* Zn<sub>2</sub>Hf<sub>3</sub> in P4/mmm, tetragonal, (110) slab, 9.1 Å slab: DFT-r2SCAN density of states N(E) averaged over approximately E<sub>F</sub> ± 0.2 eV 0.885 states/eV per atom
* IrAl6Si2 in P-62m, (10-10) surface, 5.8 Å film: DFT-r2SCAN density of states N(E) averaged over approximately E<sub>F</sub> ± 0.2 eV 0.276 states/eV per atom
* AlPd<sub>2</sub>, (001)-oriented film, about 15 Å thick, with platinum in place of the outermost palladium: DFT-r2SCAN (remark: doubtful) density of states N(E) averaged over approximately E<sub>F</sub> ± 0.2 eV 0.274 states/eV per atom
* BiAg<sub>5</sub>Mg<sub>4</sub> in P4/mmm, tetragonal: DFT-PBEsol density of states N(E) averaged over approximately E<sub>F</sub> ± 0.2 eV 0.333 states/eV per atom
* SnAuCu in F-43m, cubic, (110) slab, 4.3 Å slab: DFT-r2SCAN (remark: doubtful) density of states N(E) averaged over approximately E<sub>F</sub> ± 0.2 eV 0.697 states/eV per atom
* YIrGa in Pnma, (001) surface, 15.4 Å film: DFT-r2SCAN density of states N(E) averaged over approximately E<sub>F</sub> ± 0.2 eV 0.629 states/eV per atom
* AlPtY<sub>2</sub> in P4/mmm, tetragonal, (110) slab, 12.5 Å slab: DFT-PBEsol density of states N(E) averaged over approximately E<sub>F</sub> ± 0.2 eV 0.648 states/eV per atom
* In<sub>3</sub>Ni<sub>7</sub> in C2/m, monoclinic: r²SCAN+rVV10 density of states N(E) averaged over approximately E<sub>F</sub> ± 0.2 eV 0.750 states/eV per atom
* Ni<sub>2</sub>NbSi<sub>2</sub> in I4/mmm, tetragonal, (100) slab, 5.4 Å slab: DFT-PBEsol density of states N(E) averaged over approximately E<sub>F</sub> ± 0.2 eV 0.760 states/eV per atom
* BaCuMnSe3 in Cmcm, (110) surface, 11.4 Å film: DFT-HSE06 density of states N(E) averaged over approximately E<sub>F</sub> ± 0.2 eV 0.175 states/eV per atom, spin polarization ratio near the Fermi energy 99.41 %, largest local magnetic moment (spin contribution) 4.463 Bohr magnetons
* GaCuTi<sub>4</sub>N<sub>2</sub> in P-6m2, hexagonal, (11-20) slab, 5.9 Å slab: DFT-r2SCAN density of states N(E) averaged over approximately E<sub>F</sub> ± 0.2 eV 0.657 states/eV per atom
* AlSc<sub>2</sub>N<sub>3</sub>, (100)-oriented film, slab thickness ca. 11 Å, Miller indices {211} in the underlying cubic lattice, Ga substitution at the outermost Sc positions: DFT-PBEsol density of states N(E) averaged over approximately E<sub>F</sub> ± 0.2 eV 0.447 states/eV per atom
* ZnNaK<sub>2</sub>F<sub>6</sub>, (110)-oriented film, about 9 Å thick, with bromine in place of the outermost fluorine: DFT-HSE06 density of states N(E) averaged over approximately E<sub>F</sub> ± 0.2 eV 0.046 states/eV per atom
* Au3Ag6In2, (001) film, about 10 Å thick (on the ordered crystal's own axes): mBEEF (remark: doubtful) density of states N(E) averaged over approximately E<sub>F</sub> ± 0.2 eV 0.284 states/eV per atom
* CrMoC in P3m1, trigonal, (11-20) slab, 5.9 Å slab: TASK density of states N(E) averaged over approximately E<sub>F</sub> ± 0.2 eV 0.654 states/eV per atom, spin polarization ratio near the Fermi energy 29.82 %, largest local magnetic moment (spin contribution) 2.829 Bohr magnetons
* Ta2Mn in I4/mmm, (001) surface, 4.8 Å film: DFT-r2SCAN density of states N(E) averaged over approximately E<sub>F</sub> ± 0.2 eV 1.017 states/eV per atom, spin polarization ratio near the Fermi energy 18.93 %, largest local magnetic moment (spin contribution) 0.888 Bohr magnetons
* GaNiFe<sub>2</sub> inverse Heusler alloy: N12 density of states N(E) averaged over approximately E<sub>F</sub> ± 0.2 eV 0.636 states/eV per atom, avg. Fermi velocity v<sub>F</sub> 3.281 10⁵ m/s, spin polarization ratio near the Fermi energy -23.31 %, largest local magnetic moment (spin contribution) 2.509 Bohr magnetons
* Pt4Ag in R-3m: DFT-PBEsol density of states N(E) averaged over approximately E<sub>F</sub> ± 0.2 eV 1.369 states/eV per atom
* GaIr<sub>2</sub>LaGe in P4/nmm, tetragonal, (100) slab, 6.3 Å slab: r²SCAN+D3(BJ) density of states N(E) averaged over approximately E<sub>F</sub> ± 0.2 eV 0.515 states/eV per atom
* Ge2Te3 in P-31m, sheet, 1 layer: DFT (LDA) density of states N(E) averaged over approximately E<sub>F</sub> ± 0.2 eV 0.525 states/eV per atom
* CoCuAl3 in R3m, (11-20) surface, 5.5 Å film: DFT-HSE06 density of states N(E) averaged over approximately E<sub>F</sub> ± 0.2 eV 0.266 states/eV per atom, spin polarization ratio near the Fermi energy 5.20 %, largest local magnetic moment (spin contribution) 1.947 Bohr magnetons
* PdZr<sub>6</sub>Te<sub>2</sub> in P-62m, hexagonal: DFT-r2SCAN density of states N(E) averaged over approximately E<sub>F</sub> ± 0.2 eV 0.508 states/eV per atom
* iron carbodiimide in P6<sub>3</sub>/mmc, hexagonal: DFT-r2SCAN (remark: not the ground state; doubtful: the run may have ended in a false, metastable or unconverged electronic or spin state) density of states N(E) averaged over approximately E<sub>F</sub> ± 0.2 eV 0.367 states/eV per atom, spin polarization ratio near the Fermi energy -100 %
* In<sub>5</sub>AgMg<sub>4</sub> in P4/mmm, tetragonal, (110) slab, 6.8 Å slab: DFT-r2SCAN (remark: doubtful) density of states N(E) averaged over approximately E<sub>F</sub> ± 0.2 eV 0.440 states/eV per atom